| compound | space group | method | remark | energy of mixing from Rb2MnF5 and K2MnF5 in the P4/mmm structure [meV/atom] |
|---|---|---|---|---|
| orthorhombic potassium rubidium manganese fluoride (KRbMnF5) | Pmmm | HSE06 | doubtful: the cell and its end members may not have kept one structure | -0.196 |